First-principles data

AuBi₃Co [P2₁/m] ((001) biaxial strain, ε = +1%) was studied in r2SCAN, where its average volume per atom equals 25.0 Å³ per atom. CuIrNb₂ [P4/mmm] was studied in r2SCAN, where its average volume per atom equals 15.5 Å³ per atom. Within r2SCAN, AlGa₂Zr [P4/mmm] is found to have an average volume per atom of 17.0 Å³ per atom. Within HSE06+D3, Al₂Te₅ [Cmc2₁] ((001) biaxial strain, ε = +2%) is found to have an average volume per atom of 34.0 Å³ per atom. Within rMS-RPBEl, Sr2STe [R-3m] is found to have an average volume per atom of 33.7 Å³ per atom. AsNY₂ [P4/mmm] (P = 2.5 GPa) was studied in WC, where its average volume per atom equals 18.9 Å³ per atom. Within HSEsol, AgAuSn₂ [P4/mmm] is found to have an average volume per atom of 21.0 Å³ per atom. Within rVV10, In2GeF4 [I4/mmm] is found to have an average volume per atom of 17.9 Å³ per atom. InMg₂Zr [P4/mmm] was studied in r2SCAN, where its average volume per atom equals 22.2 Å³ per atom. Within vdW-DF-cx, PtRu [P4/nmm] is found to have an average volume per atom of 14.3 Å³ per atom. PbSc [Cmcm] was studied in r2SCAN+SOC, where its average volume per atom equals 25.0 Å³ per atom. Within LDA, AgCuSiTe₄Zn [I4̄] is found to have an average volume per atom of 26.8 Å³ per atom. Al₃GaRu₆W₂ [I4mm] was studied in PBEsol, where its average volume per atom equals 13.7 Å³ per atom. Within LDA, Cd2AgAlTe4 [I-42m] is found to have an average volume per atom of 30.9 Å³ per atom. Al₃CaSr₂ [P4/mmm] was studied in PBEsol, where its average volume per atom equals 27.8 Å³ per atom. Within r2SCAN+D3(BJ)-ATM, BaO4I2 [Ccce] is found to have an average volume per atom of 20.8 Å³ per atom. GeHgLi₂S₂Te₂ [C2] was studied in optPBE-vdW, where its average volume per atom equals 26.5 Å³ per atom. θ-MnN [I4/mmm] was studied in PBEsol, where its average volume per atom equals 8.5 Å³ per atom. Ti3InN [Pm-3m] (+3% uniaxial strain along [001]) was studied in SG4, where its average volume per atom equals 14.4 Å³ per atom. Within PBEsol, Ba₂S₂Te₂Ti [I4/mmm] is found to have an average volume per atom of 28.1 Å³ per atom. Within PBEsol, Pt2NiAl [P4/mmm] is found to have an average volume per atom of 13.3 Å³ per atom. Within HSE06, Mg₄NiRh [I422] is found to have an average volume per atom of 17.7 Å³ per atom. TaTi2Al4 [I4/mmm] was studied in PET-OMAD-S (machine-learned potential), where its average volume per atom equals 15.9 Å³ per atom. Al₄Bi₂InP₃ [R3m] was studied in r2SCAN, where its average volume per atom equals 25.8 Å³ per atom.